compound; space group; case; functional; remark; result
SnMo₃S₆Te₂; P3m1, no. 156; -; LDA (VWN); -; density of states within about 0.4 eV of the Fermi level 0.117 states/eV per atom
indium zirconium nitride InZrN₂; P4/mmm, no. 123; -; DFT (LDA); -; density of states within about 0.4 eV of the Fermi level 0.284 states/eV per atom
Hf-V compound HfV; Pm-3m, no. 221; ↑↑ spin arrangement; PBEsol+SOC; -; "density of states within about 0.4 eV of the Fermi level 1.631 states/eV per atom; largest spin moment on one atom 1.327 μB; largest orbital moment on one atom, in size 0.113 μB"
orthorhombic MnAl₆; -; uniaxial strain ∥ [001]: -1.5%; r2SCAN+rVV10; -; "density of states within about 0.4 eV of the Fermi level 0.315 states/eV per atom; energy relative to the unstrained cell 1.509 meV/atom; uniaxial stress, positive in tension -2.330 GPa"
Zr-Au-Al compound ZrAuAl; Pnma, no. 62; -; DFT (PBEsol); -; density of states within about 0.4 eV of the Fermi level 0.705 states/eV per atom
Ta4Ru2NiAl9; P4mm; -; HSE12s; -; density of states within about 0.4 eV of the Fermi level 0.460 states/eV per atom
La8Cu2Ag; C2/m; -; TPSS; -; density of states within about 0.4 eV of the Fermi level 1.134 states/eV per atom
hafnium zirconium tantalum selenide HfZr₂TaSe₈; P2/m, no. 10; -; r2SCAN+rVV10; -; density of states within about 0.4 eV of the Fermi level 0.290 states/eV per atom
TaNb₂SiC₄; P3m1, no. 156; P3m1 ordering, 10% unlike pairs; BEEF-vdW; -; density of states within about 0.4 eV of the Fermi level 0.425 states/eV per atom
hafnium titanium vanadium germanide HfTiV₂Ge₂; I4mm, no. 107; -; optPBE-vdW; -; density of states within about 0.4 eV of the Fermi level 0.653 states/eV per atom
Ni-Ag-In compound Ni₅AgIn₉; P31m, no. 157; under biaxial strain of +2% in the (0001) plane, other dimensions fixed; DFT (PBEsol); -; "density of states within about 0.4 eV of the Fermi level 0.330 states/eV per atom; mean in-plane stress, positive in tension 4.212 GPa"
Nb3Mn5Co3Zn; P3m1; +1.5% uniaxial strain along [0001]; DFT (r2SCAN); doubtful; "density of states within about 0.4 eV of the Fermi level 0.986 states/eV per atom; spin polarisation near the Fermi level -15.98 %; largest spin moment on one atom 2.456 μB"
Mn-Au-Zn compound MnAuZn₆; P4/mmm, no. 123; AFM stacking of FM (110) layers; DFT (r2SCAN); -; "density of states within about 0.4 eV of the Fermi level 0.281 states/eV per atom; largest spin moment on one atom 3.516 μB"
Ba-Pd-Sn compound BaPdSn₂; Pnma, no. 62; -; DFT (r2SCAN); -; density of states within about 0.4 eV of the Fermi level 0.394 states/eV per atom
W-Ag-Rh-Al compound W₄AgRhAl₆; P-3m1, no. 164; -; DFT (LDA); -; density of states within about 0.4 eV of the Fermi level 0.374 states/eV per atom
Fe-Pt-Ni compound FePt₃Ni₂; P-1, no. 2; P-1 configuration; DFT (r2SCAN); -; "density of states within about 0.4 eV of the Fermi level 0.765 states/eV per atom; spin polarisation near the Fermi level -56.09 %; largest spin moment on one atom 3.388 μB; energy relative to the C2/m order -17.14 meV/atom"
CuPbSiP₃; Cm, no. 8; -; OFR2; -; density of states within about 0.4 eV of the Fermi level 0.225 states/eV per atom
LaB2C; R-3m; -; PBEsol+SOC; -; density of states within about 0.4 eV of the Fermi level 0.301 states/eV per atom
Y₄GeBiSe₂; Imma, no. 74; -; DFT (r2SCAN); -; density of states within about 0.4 eV of the Fermi level 0.270 states/eV per atom
NbW₃Se₆Te₂; P-6m2, no. 187; uniaxial strain ∥ [1-100]: -1.6%; HSE06+D3(BJ); -; density of states within about 0.4 eV of the Fermi level 0.190 states/eV per atom
Ir₄SiGe; Pmn2₁, no. 31; +3.6% shear deformation between [100] and [001]; v2-sregTM; -; density of states within about 0.4 eV of the Fermi level 0.508 states/eV per atom
Zr-Pd-Pt compound Zr₁₀PdPt; C2/m, no. 12; -; r2SCAN+SOC; -; density of states within about 0.4 eV of the Fermi level 1.133 states/eV per atom
Ti₅GeSi₂; I4/mcm, no. 140; -; rMS-RPBEl; -; density of states within about 0.4 eV of the Fermi level 1.003 states/eV per atom
Ag-In-Ga compound Ag₄InGa; Cmcm, no. 63; (100) biaxial strain, ε = -1.5%; DFT (r2SCAN); -; "density of states within about 0.4 eV of the Fermi level 0.217 states/eV per atom; energy relative to the unstrained cell 4.458 meV/atom; mean in-plane stress, positive in tension -2.675 GPa"